Crystal & System & Theory & Remark & log10(R_Mo(110)/R_ZrO$_2$) for uptake at 250 °C & log10(R_Mo(110)/R_ZrO$_2$) for uptake at 400 °C & log10(R_Mo(110)/R_ZrO$_2$) for uptake at 550 °C \\
\hline
bare Mo(110) versus hydroxylated monoclinic ZrO2(-111), with 4.5 bridging OH per nm² & initial uptake of MoO2Cl2 with no inhibitor, precursor at 10 Pa & transition-state theory on rev-vdW-DF2//r2SCAN+rVV10 (no better than guessing on published processes) & this method missed its lab check on sticking probabilities; first steps on ideal surfaces, not a film's selectivity; this approach missed its lab check on selectivity; uptake on Mo(110) may be too high; uptake on ZrO2 may be too high & 0.0 & 0.0 & 0.0 \\